Calculated properties

| Crystal | Case | Theory | Force pulling the departing fragment back (at 8.8 fs) [eV/Å] | Force pulling the departing fragment back (at 17.8 fs) [eV/Å] | Force pulling the departing fragment back (at 28.23 fs) [eV/Å] | Force pulling the departing fragment back (at 41.73 fs) [eV/Å] | Force pulling the departing fragment back (at 56.73 fs) [eV/Å] | Force pulling the departing fragment back (at 73.23 fs) [eV/Å] |
|---|---|---|---|---|---|---|---|---|
| hydroxylated wurtzite ZnO(0001), with 5.6 bridging OH per nm² | recoil ejection of Zn from the surface, kick along the outward normal to the Zn atom, which has 4 Zn-O bonds to the surface and lies 2.37 Å below the highest atom, 1.08 nm² cell at 0 K, one trajectory after a recoil of 12.24 eV, the departing fragment being the kicked atoms with any ligands that hung on them, less any that have broken away | r2SCAN molecular dynamics | 4.11 | 5.61 | 3.94 | 2.64 | 1.78 | 1.21 |